Calculated properties

Within DFT-PBEsol, NaYBi6 [P4/mmm] is found to have an E_f of -0.29 eV per atom.
Ga2AlPAs2 [Pm] was studied in DFT (r2SCAN), where its E_f equals -0.54 eV per atom.
La2SSe2 [P-6m2] was studied in DFT-PBE, where its E_f equals -1.81 eV per atom.
Ca3PF3 [Pm-3m] was studied in PET-MAD-S 1.6 (machine-learned potential), where its E_f equals -2.88 eV per atom.
NbMoS3Se [P3m1] was studied in DFT-PBE (remark: doubtful: it includes the strain energy of another functional's geometry), where its E_f equals -0.90 eV per atom.
Within DFT-PBEsol, Mn2SeTe [Cm] (remark: doubtful) is found to have an E_f of -0.13 eV per atom.
Within PET-MAD-S 1.6 (machine-learned potential), ordered Mg0.2Zn0.8S [I-4] is found to have an E_f of -1.15 eV per atom.
In experiments on AsBiO4 (phase not stated), the formation enthalpy is -795.21 kJ/mol (298.15 K). AsBiO4 [Cmcm] was studied in WC (remark: doubtful: it includes the strain energy of another functional's geometry), where its E_f equals -1.21 eV per atom.